Task: estimate the r2SCAN+rVV10 result for a surface Ge atom (bonded to 2 Si and Ge, and to Si of the adsorbate; 0.4 Å below the adsorbate-free surface's top heavy atom) beside reacted trisilylamine (split into SiH3 (on Ge) and H6NSi2 (on Si)) on (100)-oriented Si<sub>0.5</sub>Ge<sub>0.5</sub> with a bare surface (tilted dimers, p(2×2) superstructure) (coverage 0.82 per nm²) (remark: one random arrangement of the alloy; other products may be lower).
Answer: min. Ge-Si bond distance 2.42 Å, d<sub>max</sub>(Ge–Si) 2.47 Å, r(Ge-Ge) 2.46 Å and Ge–Si bond length to the adsorbate 2.38 Å